First-principles data

rhombohedral Ga$_2$AsSb (R-3m, #166) / DFT-HSE06 / computed band gap 0.00 eV [observed: GaAs0.5Sb0.5 (alloy, F-43m): band gap = 0.81 eV]
tetragonal Li$_2$KAsS$_4$ (I-42m, #121) / SevenNet-0 (machine-learned potential) / lowest optical phonon at the zone centre (negative if imaginary) 72.20 cm⁻¹
cubic AgCaSrAs (F-43m, #216) / r²SCAN0 (remark: doubtful: the step to a band edge, which was taken from another method's bands, may not hold here) / computed band gap 0.74 eV
monoclinic VMgI$_3$Br (C2/m, #12) / GW (G0W0@r²SCAN) / computed band gap 3.31 eV